SnAs (tin arsenide) (space group I4mm, no. 107), V_As^{0} center, 32-site supercell, μ_Sn at the Sn-rich limit | MACE-MPA-0 (machine-learned potential) | defect formation enthalpy ΔHf: 0.6 eV
Mg3VO4 (space group Pm-3m, no. 221), v_V^{0} center, 32-atom cell, μi = μi(pure element) | HSE06 (remark: doubtful: it includes the strain energy of another functional's geometry) | defect formation enthalpy ΔHf: 1.3 eV
SrCo2Ga3 (space group Cmcm, no. 63), Co_i^{0} center, 24-atom cell, μi = μi(pure element) | optB88-vdW (remark: doubtful: it includes the strain energy of another functional's geometry) | defect formation enthalpy ΔHf: 2.4 eV
SrNiCu2 (space group R3m, no. 160), V_Ni^{0} center, 32-atom cell, μi = μi(pure element) | r2SCAN | defect formation enthalpy ΔHf: 0.6 eV
SnGe7 (space group R3, no. 146), V_Ge^{0} center (site 2 of 3), 32-site supercell, μ_Ge at the Ge-rich limit | PBEsol | defect formation enthalpy ΔHf: 0.9 eV
Mg2Rh3Si (space group Cmmm, no. 65), V_Mg^{0} center (next to 4 Mg, 8 Rh and 2 Si), 36-atom cell, μi = μi(pure element) | PBEsol | defect formation enthalpy ΔHf: 3.0 eV
Ir3Ni (space group Pmmm), neutral Ni vacancy, 32-atom cell, Ir-rich | PET-OMAD-S (machine-learned potential) | defect formation enthalpy ΔHf: 1.7 eV
Zn3SbI3 (space group Pm), neutral Zn-on-Sb antisite, 28-atom cell, from the pure elements | PBEsol | defect formation enthalpy ΔHf: 2.2 eV